First-principles data

r²SCAN+rVV10 predicts that the etch step F2(g) → F (on a further Si) + F (on its neighbour Si and a further Si), with the surface's Si-Si parted (the first reaction of F2 near the Ge-Si back bond of (*Si)2GeF2; once the site has reacted with 1 F2; Ge in place of the reacting Si atom) on Si(100)-(2×1), with one F on each dimer atom (1.18 nm² cell) has a zero-point correction to the adsorption energy before reaction of 0.02 eV and a zero-point correction to the reaction energy (from the separated reactants to the product) of 0.05 eV. DFT-HSE06 gives N on O's site next to interstitial F in InGaZnO4 (P2/m) (with its cations ordered, in its lowest form at each charge) (remark: the pair may not be bound; not checked against measurements) a relaxation volume (charge -2, Fermi level at the valence band top) of 8.4 Å³, a relaxation volume (charge -2, Fermi level at the conduction band bottom) of 1.0 Å³, a slope of the formation energy with tensile biaxial strain in the (001) plane (charge -2, Fermi level at the valence band top) of -236 meV/% and a slope of the formation energy with tensile strain under uniaxial stress along [100] (charge -2, Fermi level at the valence band top) of -48 meV/%. DFT-HSE06 gives the Ru interstitial (Ru_i) in monoclinic hafnium(IV) oxide (charge +2, spin 1, about Ci symmetry, nucleus: Ru with 4 O at 2.00 Å and 2 Hf at 2.56 to 2.57 Å, part of the defect and with the most spin) (remark: not checked against measurements; the ground state is unsure) a quadrupole coupling eQVzz/h of ¹⁰¹Ru of 208 MHz and a field-gradient asymmetry η of 0.55. RPBE//r²SCAN+rVV10 predicts that the etch step (*O)3Si(CF3) + HF(g) + H2O(g) → (*O)2SiF(CF3) + *OH + H2O(g) (HF breaking the Si-O back bond, with H2O as the proton's relay) on hydroxylated (101) face of α-cristobalite (SiO2) bearing 4.9 Q³ silanols per nm² (cell area 1.63 nm²) (remark: r2SCAN+rVV10 missed its lab check on barriers; a better way to the gas may need less; a lower path may exist; the saddle may be that of another motion) has an overall barrier (largest rise from any state to a later one, desorption included) of 2.30 eV.